With RPBE//rev-vdW-DF2, we obtain for the reaction cyclo[CH(O)CH2CH2CHCHCH2CH2CH]* → cod* + O* on Rh(111) (cod: 1,5-cyclooctadiene) an activation barrier from the adsorbed reactant of 0.87 eV.
With optB88-vdW//rev-vdW-DF2, we obtain for the reaction SiF* → F* + Si* on Si-terminated C49-TiSi2(021) (axes a < c < b) (remark: the same calculation in rev-vdW-DF2 missed its lab check; the surface itself rearranges) an activation barrier from the adsorbed reactant of 0.97 eV.
With r²SCAN+rVV10//rev-vdW-DF2, we obtain for CH3NC(CH2)NCH2* dissociation to CH3NC(CH2)N* + CH2* on NiSi2(111)-Si (remark: the same calculation in rev-vdW-DF2 missed its lab check) an activation barrier from the adsorbed reactant of 1.12 eV.
With RPBE//rev-vdW-DF2, we obtain for the surface step cyclo[CH(SiI3)CHCHCHCH]* → (Cp)* + SiI3* on the Ru/Si-terminated CsCl-type RuSi(110) surface an activation barrier from the adsorbed reactant of 1.32 eV and an energy of the transition state relative to the gas-phase reactant of 1.37 eV.
Calculations on SiCl3F* → SiCl2F* + Cl* on the Si-terminated Mo5Si3(110) surface with optB88-vdW//rev-vdW-DF2 (remark: the same calculation in rev-vdW-DF2 missed its lab check) yield an activation barrier from the adsorbed reactant of 0.63 eV and an energy of the transition state relative to the gas-phase reactant of 0.14 eV.
Calculations on Al(CH3)2Br* ⟶ Al(CH3)2* + Br* at the Al-terminated (110) facet of γ-phase TiAl with optB88-vdW//rev-vdW-DF2 (remark: the same calculation in rev-vdW-DF2 missed its lab check; the top lies below the separated reactants or products) yield an activation barrier from the adsorbed reactant of 0.10 eV and an energy of the transition state relative to the gas-phase reactant of -1.22 eV.
With rev-vdW-DF2, we obtain for the reaction cyclo[CH(Si)CHCHCHCH]* → (Cp)* + Si* on Co/Si-terminated CoSi(100) (remark: this method missed its lab check) an activation barrier from the adsorbed reactant of 0.34 eV.
Calculations on the reaction cyclo[C(C(C)(CH2))CCC(CH2)CHCH]* → cyclo[C(CC)CCC(CH2)CHCH]* + CH2* on Ru(10-15) with RPBE//rev-vdW-DF2 yield an activation barrier from the adsorbed reactant of 1.41 eV.